{"formula": "amorphous InGaZnO4 (cooled at 270 K/ps)", "case": "O atom (bonded to 1 Ga and 3 Zn at 1.94 to 2.11 Å), defect-free, quenched sample 7", "xc": "r2SCAN", "remark": "such values missed their lab check; a learned potential made the glass", "¹⁷O quadrupolar coupling constant C_Q [MHz]": -2.41, "EFG asymmetry parameter η": 0.66}